Simulation summary

2H-WSe2 (space group P63/mmc), C on W's site | HSE06 (remark: a charge may not be stable) | maximum stable charge state, q_max: 1 e | minimum stable charge state: -2 e
anatase (titanium dioxide), As-for-O substitution | r²SCAN with HSE06 band edges (remark: a further charge may be stable; this method missed its lab check) | maximum stable charge state, q_max: 7 e
wurtzite cadmium selenide (space group P6_3mc, No. 186), Ru interstitial | HSE06 (remark: a lower state may be missing; a further charge may be stable; this method missed its lab check) | maximum stable charge state, q_max: 2 e | minimum stable charge state: 0.00 e
HZO (HfZrO4) (space group P-1, No. 2), Ta interstitial, an ordered alloy | DD-RSH-CAM (remark: a lower state may be missing; a further charge may be stable; this method missed its lab check) | maximum stable charge state, q_max: 5 e | minimum stable charge state: 0.00 e
α-quartz silica, Cr interstitial | r²SCAN with HSE06 band edges (remark: a lower state may be missing; the carriers may be the host's own; a charge may not be stable; a further charge may be stable) | maximum stable charge state, q_max: 3 e
2H-WS2 (space group P63/mmc), Br on S's site | r²SCAN+rVV10 with HSE06 band edges (remark: this method missed its lab check) | maximum stable charge state, q_max: 1 e | minimum stable charge state: 0.00 e
ferroelectric orthorhombic hafnium oxide, Cr-for-Hf substitution | HSE06 (remark: a charge may not be stable; this method missed its lab check) | maximum stable charge state, q_max: 2 e
wurtzite zinc oxide (space group P6_3mc, No. 186), H interstitial | HSE06 | maximum stable charge state, q_max: 1 e | minimum stable charge state: 0.00 e
rhombohedral bismuth telluride (space group R-3m, No. 166), As-for-Te substitution, on the 6c site with 3 Bi + 2 Te neighbours at a mean 3.36 Å | r²SCAN+rVV10 with HSE06 band edges (remark: this method missed its lab check) | maximum stable charge state, q_max: 0.00 e | minimum stable charge state: -1 e
monoclinic zirconia, Ru interstitial | DD-RSH-CAM (remark: a lower state may be missing; the carriers may be the host's own; a charge may not be stable; this method missed its lab check) | maximum stable charge state, q_max: 5 e
magnesium aluminate spinel, Cl interstitial | HSE06 (remark: a lower state may be missing; a further charge may be stable; the carriers may be the host's own; a charge may not be stable; this method missed its lab check) | maximum stable charge state, q_max: 3 e
cubic Y2O3 (space group Ia-3), interstitial Ru | r²SCAN with HSE06 band edges (remark: a lower state may be missing; a charge may not be stable; the carriers may be the host's own; a further charge may be stable) | maximum stable charge state, q_max: 5 e